Calculated properties

formula	functional	remark	result
Ba0.5Sr0.5Hf0.25Sn0.75O3/BaZrO3 grown on Ba0.5Sr0.5Hf0.25Sn0.75O3(001)	a dielectric-dependent hybrid with spin–orbit coupling	this method failed a lab check: barrier for electrons	conduction band step from Ba0.5Sr0.5Hf0.25Sn0.75O3 to BaZrO3 0.510 eV
In0.25Al0.1875Ga0.5625As/In0.875Al0.125P on In0.875Al0.125P(001)	HSE06 with spin–orbit coupling	-	conduction band step from In0.25Al0.1875Ga0.5625As to In0.875Al0.125P 0.163 eV; valence band step from In0.875Al0.125P to In0.25Al0.1875Ga0.5625As 0.462 eV; computed band gap of In0.25Al0.1875Ga0.5625As 1.042 eV; computed band gap of In0.875Al0.125P 1.667 eV
In0.5Ga0.5As0.6875Sb0.3125/InxAl1−xAs (x = 0.8125) grown on InP(001)	HSE06 with spin–orbit coupling	-	conduction band step from In0.5Ga0.5As0.6875Sb0.3125 to In0.8125Al0.1875As -0.061 eV; valence band step from In0.8125Al0.1875As to In0.5Ga0.5As0.6875Sb0.3125 0.450 eV; computed band gap of In0.5Ga0.5As0.6875Sb0.3125 0.362 eV; computed band gap of In0.8125Al0.1875As 0.751 eV
Ge/Si0.3125Ge0.59375Sn0.09375 on Ge(001)	HSE06 with spin–orbit coupling	-	conduction band step from Ge to Si0.3125Ge0.59375Sn0.09375 0.011 eV; valence band step from Si0.3125Ge0.59375Sn0.09375 to Ge 0.111 eV; computed band gap of Ge 0.716 eV; computed band gap of Si0.3125Ge0.59375Sn0.09375 0.838 eV